Calculated properties

| compound | space group | system | functional | remark | result |
|---|---|---|---|---|---|
| GdRhAl | Pnma | - | r²SCAN | - | energy of formation -0.90 eV per atom |
| Sm3SbO7 | Cmcm | - | r²SCAN | 4f moments left out | net moment 0.00 μB per atom |
| Zn2TeSe | P-4m2 | Au_Zn defect | the study of a defect (r²SCAN+rVV10, against HSE06's band edges, with one trapped carrier's self-interaction removed) | - | defect's formation energy in mid-gap, under the growth that favours it 0.84 eV |
| Hf2ReB2 | P4/mbm | - | r²SCAN | - | calculated band gap 0.00 eV |